We ran B1WC on Ca1 Mg1 O6 Sn2 in #31 (on the lattice of CaMgTi2O6) and found that its calculated band-gap energy is 4.71 eV.
We ran HSE06 on Mo1 Ni1 Ti2 in #123 and found that its calculated band-gap energy is 0.00 eV.
We ran LDA on Hf1 Pt1 S8 Ti1 Zr1 in #10 and found that its calculated band-gap energy is 0.24 eV.
When O6 Os1 Rh1 Sr2 in #148 is calculated with HSE06, the calculated band-gap energy is 1.42 eV.
We ran PBEsol on Au1 Bi4 Cu1 In2 in #156 (+0.5% biaxial strain in the (0001) plane) and found that its calculated band-gap energy is 0.00 eV.
When Hf1 Mo2 Si4 Zr3 in #38 (+2% biaxial strain in the (001) plane, other dimensions held) is calculated with HSE06, the calculated band-gap energy is 0.00 eV.
We ran GW (G0W0 from HSE06) on LiAgAlInS4 in I-4 (+0.75% shear strain between [001] and [100]) and found that its calculated band-gap energy is 3.56 eV.
When S5 Ta1 Te1 Zr2 in #8 (+0.5% biaxial strain in the (001) plane) is calculated with HSE06+D3(BJ), the calculated band-gap energy is 0.00 eV.